Calculated properties

r2SCAN meta-GGA predicts that zinc selenide (ZnSe) has a hydrostatic piezoelectric coefficient d_h of 0.0 pC/N, a largest shear piezoelectric strain constant of 0.1 pC/N and a maximum thickness-shear mode (TSM) coupling k² of 0.0 %. r2SCAN meta-GGA gives Ga6La4O15 (space group No. 46) a hydrostatic piezoelectric coefficient d_h of 1.03 pC/N, an algebraically smallest principal piezoelectric strain constant under a polar-axis field of -0.5 pC/N, a largest shear piezoelectric strain constant of 25.8 pC/N and a maximum thickness-shear mode (TSM) coupling k² of 9.3 %. r2SCAN meta-GGA gives SbP3O9 (space group No. 9) a hydrostatic piezoelectric coefficient d_h of 14.27 pC/N and a largest shear piezoelectric strain constant of 17.8 pC/N. r2SCAN meta-GGA predicts that LaI3O9 (space group No. 9) has a hydrostatic piezoelectric coefficient d_h of 8.65 pC/N, a largest shear piezoelectric strain constant of 17.7 pC/N and a maximum thickness-shear mode (TSM) coupling k² of 5.4 %. r2SCAN meta-GGA gives Cd3Se2S (space group Cc) a hydrostatic piezoelectric coefficient d_h of 0.1 pC/N, a largest shear piezoelectric strain constant of 8.99 pC/N and a maximum thickness-shear mode (TSM) coupling k² of 2.1 %. r2SCAN+rVV10 predicts that zinc-blende CdTe (space group F-43m) has a hydrostatic piezoelectric coefficient d_h of 0.0 pC/N, a largest shear piezoelectric strain constant of 4.5 pC/N, a maximum thickness-shear mode (TSM) coupling k² of 0.4 % and a piezoelectric sensing figure of merit of a clamped film of 1.0 GV/m. r2SCAN+rVV10 predicts that K2TeS2 (space group No. 36) has a hydrostatic piezoelectric coefficient d_h of 21.4 pC/N, an algebraically smallest principal piezoelectric strain constant under a polar-axis field of -1.5 pC/N, a largest shear piezoelectric strain constant of 34.0 pC/N and a maximum thickness-shear mode (TSM) coupling k² of 13.1 %. r2SCAN meta-GGA gives GaAlSb2 (space group P-4m2) a hydrostatic piezoelectric coefficient d_h of 0.0 pC/N, a largest shear piezoelectric strain constant of 4.2 pC/N and a maximum thickness-shear mode (TSM) coupling k² of 0.6 %. r2SCAN+rVV10 gives ZnMgS2 (space group No. 115) a hydrostatic piezoelectric coefficient d_h of 0.0 pC/N, a largest shear piezoelectric strain constant of 7.9 pC/N and a maximum thickness-shear mode (TSM) coupling k² of 3.3 %. r2SCAN meta-GGA predicts that Zn2SnSe4 (space group I-42m) has a hydrostatic piezoelectric coefficient d_h of 0.0 pC/N, a largest shear piezoelectric strain constant of 4.2 pC/N and a maximum thickness-shear mode (TSM) coupling k² of 0.4 %. r2SCAN meta-GGA gives ZnCa4O5 (space group No. 79) a hydrostatic piezoelectric coefficient d_h of 4.8 pC/N, an algebraically smallest principal piezoelectric strain constant under a polar-axis field of -1.5 pC/N, a largest shear piezoelectric strain constant of 6.8 pC/N and a maximum thickness-shear mode (TSM) coupling k² of 2.1 %. r2SCAN meta-GGA gives BaGeTeO6 (space group No. 149) a hydrostatic piezoelectric coefficient d_h of 0.0 pC/N, a largest shear piezoelectric strain constant of 3.0 pC/N and a maximum thickness-shear mode (TSM) coupling k² of 0.2 %. r2SCAN meta-GGA predicts that GaMg2SbN4 (space group No. 31) has a hydrostatic piezoelectric coefficient d_h of 0.7 pC/N, an algebraically smallest principal piezoelectric strain constant under a polar-axis field of -4.1 pC/N, a largest shear piezoelectric strain constant of 9.4 pC/N and a maximum thickness-shear mode (TSM) coupling k² of 8.0 %. r2SCAN meta-GGA predicts that half-Heusler CoVGe has a hydrostatic piezoelectric coefficient d_h of 0.0 pC/N, a largest shear piezoelectric strain constant of 16.2 pC/N and a maximum thickness-shear mode (TSM) coupling k² of 7.0 %. r2SCAN+rVV10 predicts that Lu3AlO6 (space group Cmc21) has a hydrostatic piezoelectric coefficient d_h of 0.0 pC/N, an algebraically smallest principal piezoelectric strain constant under a polar-axis field of -1.4 pC/N, a largest shear piezoelectric strain constant of 6.6 pC/N and a maximum thickness-shear mode (TSM) coupling k² of 2.3 %. r2SCAN+rVV10 predicts that ZnMg3Te4 (space group No. 215) has a hydrostatic piezoelectric coefficient d_h of 0.0 pC/N, a largest shear piezoelectric strain constant of 4.94 pC/N and a maximum thickness-shear mode (TSM) coupling k² of 0.7 %.